PBEsol gives YCu2Ga2 (space group I4/mmm, No. 139) a room-temperature resistivity of 13.2 uOhm cm. PBEsol predicts that Hf3ZrC2S2 (space group P3m1, No. 156) has a room-temperature resistivity of 12.6 uOhm cm. PBEsol gives Ta2AuMg (space group P4/mmm, No. 123) (using the Ta2AuAl cell parameters) (remark: doubtful) a room-temperature resistivity of 17.8 uOhm cm. PBEsol predicts that Mg3Ca (space group I4/mmm, No. 139) has a room-temperature resistivity of 11.1 uOhm cm. r2SCAN gives YCoAl2 (space group Cmcm, No. 63) a room-temperature resistivity of 36.8 uOhm cm. r2SCAN gives Y3AuAl3Ge2 (space group P-62m, No. 189) a room-temperature resistivity of 79.5 uOhm cm. PBEsol gives Ti4V2CN5 (space group P3m1, No. 156) a room-temperature resistivity of 57.4 uOhm cm. PBEsol predicts that W2IrNi (space group Pmmm, No. 47) (using the W2IrPt cell parameters) has a room-temperature resistivity of 22.0 uOhm cm. r2SCAN predicts that HfRhPtZn (space group I-4m2, No. 119) has a room-temperature resistivity of 8.9 uOhm cm. r2SCAN predicts that CuZrGe (space group I4/mmm) has a room-temperature resistivity of 13.4 uOhm cm. r2SCAN predicts that LaRu2RhB2 (space group Cmmm, No. 65) (using the YRu2RhB2 cell parameters) has a room-temperature resistivity of 22.6 uOhm cm. PBEsol gives MgZnGaAl2 (space group I4mm, No. 107) a room-temperature resistivity of 8.5 uOhm cm. r2SCAN gives ordered Mg0.75Cd0.125Zn0.125 (space group I4/mmm, No. 139) a room-temperature resistivity of 5.4 uOhm cm. PBEsol predicts that TaW2MoAs4 (space group Pmm2, No. 25) (using the TaW2MoP4 cell parameters) has a room-temperature resistivity of 15.5 uOhm cm. r2SCAN predicts that WRu2Ag (space group Cmcm, No. 63) (using the WRu2Ir cell parameters) has a room-temperature resistivity of 56.4 uOhm cm. PBEsol gives Ni2Si (space group P4/nmm, No. 129) a room-temperature resistivity of 18.8 uOhm cm. Experiment gives Ni2Si (orthorhombic, Pnma) a resistivity of 25 μΩ cm (approximate). PBEsol predicts that BaAuCuZn (space group R3m, No. 160) has a room-temperature resistivity of 21.2 uOhm cm. r2SCAN predicts that SrAgLiSi2 (space group I-4m2) has a room-temperature resistivity of 16.5 uOhm cm. r2SCAN predicts that MgScRh (space group P-62m) has a room-temperature resistivity of 48.8 uOhm cm. PBEsol gives V6RuCo (space group Pm-3, No. 200) a room-temperature resistivity of 31.7 uOhm cm. r2SCAN predicts that Nb3In (space group Cmmm, No. 65) has a room-temperature resistivity of 26.0 uOhm cm. r2SCAN gives CaMgAg (space group I4mm) a room-temperature resistivity of 14.5 uOhm cm. r2SCAN gives CuRh3 (space group P4/mmm, No. 123) (using the IrRh3 cell parameters) a room-temperature resistivity of 7.7 uOhm cm. PBEsol predicts that Pt5Zn3 (space group R-3m, No. 166) has a room-temperature resistivity of 10.4 uOhm cm.